Simulation summary

* GaAgI₄ in I-4, no. 82: DFT-PBEsol lowest optical phonon at the zone centre (negative if imaginary) 26.98 cm⁻¹, mean electronic relative permittivity 4.727, long-wavelength refractive index (mean over directions) 2.174, birefringence (extraordinary less ordinary index) 0.077
* SrCsCO₃F in P-6m2, no. 187: SevenNet-l3i5 (machine-learned potential) (remark: without LO-TO splitting) highest zone-center phonon 1396 cm-1
* AuBa₂As in R-3m, no. 166: PET-OMAD-S (machine-learned potential) volume 36 Å³/atom
* GaNaS₂ in I-42d, no. 122, using the AgGaS₂ cell parameters: DFT-PBEsol calculated band gap 3.2 eV